Simulation summary

## gas-phase dissociative ionization e⁻ + SiH2(OEt) → SiH(OEt)⁺ + H + 2 e⁻
PBE0-D3(BJ)//ωB97X-D3(BJ) results
remark: not checked against measurements
0 K thermochemical limit for the reaction: 10.54 eV

## the gas-phase dissociative ionization e⁻ + HNEt2 → CH3CHNHCH2CH3⁺ + H + 2 e⁻, parent molecule: diethylamine
B2GP-PLYP-D3(BJ)//ωB97X-D3(BJ) results
remark: this method's mean absolute error is over its lab check's limit
0 K thermochemical limit for the reaction: 8.94 eV